PbCdTe2 (lead cadmium telluride) in R-3m, #166, (11-20) surface plane, 8.8 Å thick film; DFT-PBEsol; calculated lowest direct bandgap 1.024 eV